DFT results

r²SCAN+D3(BJ)-ATM gives Ba2RuO2Se2 (C2/m) a magnetic moment per atom of 0.29 μB/atom.